At the r²SCAN level, orthorhombic Na2CdCl4 (#65) (remark: without LO-TO splitting) shows a highest phonon wavenumber at q = 0 (without LO–TO splitting) of 220 cm-1.
At the r²SCAN level, cubic HfFeIrGa (#216) shows a lowest optical phonon frequency at Γ (imaginary shown as negative) of 181.2 cm-1.
At the OFR2 level, tetragonal LaTiRh2Zn (#119) shows a N(E) within ~0.2 eV of EF of 0.649 states/eV per atom.
According to HSE06, tetragonal Nb4Co4Ga2BiSb (#82) has a ΔEf of -0.20 eV atom⁻¹.
At the PET-OMAD-S (machine-learned potential) level, Cu2SnTe3 (Imm2) (+2% biaxial strain in the (010) plane) shows a lowest optical phonon frequency at Γ (imaginary shown as negative) of 41.58 cm-1.
At the MACE-MPA-0 (machine-learned potential) level, orthorhombic Ti2W (#63) shows a ΔEf of 0.12 eV atom⁻¹.
According to r²SCAN, YCoF6 (R-3) (on the lattice of InCoF6) has a maximum spin magnetic moment on a single atom of 3.212 Bohr magnetons.
At the GGA-PBEsol level, monoclinic Sr2N2F (#15) (remark: without LO-TO splitting) shows a highest phonon wavenumber at q = 0 (without LO–TO splitting) of 1252 cm-1.
At the r²SCAN level, tetragonal ordered Cd0.5Zn0.5GeBi2 (#82) (biaxial ε∥ = -1.5%, (001) plane) shows a lowest optical phonon frequency at Γ (imaginary shown as negative) of 22.45 cm-1.
According to vdW-DF-C09, tetragonal ZrRh2Ga (#139) has a N(E) within ~0.2 eV of EF of 0.285 states/eV per atom and a mean Fermi speed of 6.661 10⁵ m/s.
According to HSE06, hexagonal ScPdAg (#194) has a N(E) within ~0.2 eV of EF of 0.514 states/eV per atom.
According to PET-OMAD-S (machine-learned potential), MgTiGa2 (P4/mmm) (+0.8% uniaxial strain along [001]) has a V/N of 16.0 A^3/atom.
According to SevenNet-0 (machine-learned potential), YAl2GaN4 (Pm) has a K0 of 149 GPa.
According to N12, rhombohedral Mg2Zn3Al (#166) (biaxial ε∥ = -0.8%, (0001) plane) has a N(E) within ~0.2 eV of EF of 0.323 states/eV per atom, a total energy per atom referenced to zero strain of 1.023 meV atom⁻¹ and an average of the two in-plane principal stresses (tension taken as positive) of -0.901 GPa.
At the r²SCAN level, rhombohedral NaGeSb (#160) shows a ΔEf of -0.26 eV atom⁻¹.
According to HSE06, Na3HgF6 (R3) (at 16 GPa) (remark: doubtful: the average over energy may be far from the value at the Fermi level itself, and can even change the other way) has a N(E) within ~0.2 eV of EF of 0.768 states/eV per atom.
According to PET-OMAD-S (machine-learned potential), tetragonal Li2ScAlO4 (#121) has a lowest optical phonon frequency at Γ (imaginary shown as negative) of 250.8 cm-1, a mean κ_lat (T = 300 K) of 15.17 W/(m·K), a κL (⊥ c, 300 K) of 18.36 W/(m·K), a c-axis component of the lattice thermal conductivity tensor at 300 K of 8.800 W/(m·K) and a Tr(κL)/3 at 300 K with zero isotopic mass variance of 15.29 W/(m·K).
At the HISS+SOC level, TiSi4C5 (Cm) shows a calculated band gap of 0.00 eV.
At the PET-OMat-S (machine-learned potential) level, tetragonal ordered Cs0.5Rb0.5CaSb (#99) shows a second-order elastic constant C44 of 5.89 GPa, a Poisson's ratio (Hill) of 0.280, a speed of sound (longitudinal, polycrystalline) of 2.877 km s⁻¹, a polycrystalline transverse sound velocity of 1.592 km s⁻¹ and an elastic Debye temperature θD of 150.8 K.
According to r²SCAN, monoclinic Si10GeC (#8) has a N(E) within ~0.4 eV of EF of 0.051 states/eV per atom, a Γ-point frequency of the computational cell's topmost phonon branch of 684.6 cm-1 and an energy of mixing ΔE_mix (reference states: Si5C and Si5Ge, both in space group P3m1) of -0.890 meV atom⁻¹.
At the r²SCAN+rVV10 level, trigonal ZrMoS2Te2 (#156) (remark: without LO-TO splitting) shows a highest phonon wavenumber at q = 0 (without LO–TO splitting) of 375 cm-1.
At the HSE06 level, orthorhombic La2NiZn (#38) (biaxial ε∥ = +1.5%, (001) plane) (remark: without LO-TO splitting) shows a highest phonon wavenumber at q = 0 (without LO–TO splitting) of 169 cm-1.
According to HSE06, orthorhombic HfTi2V6Mn3 (#71) (biaxial ε∥ = -3.6%, (001) plane) has a V/N of 12.9 A^3/atom.
According to SCAN+rVV10, HT-lithium cobaltate (+3.6% [1-100] uniaxial strain) has a total energy per atom referenced to zero strain of 11.41 meV atom⁻¹ and a uniaxial stress (+ tensile, − compressive) of 13.15 GPa.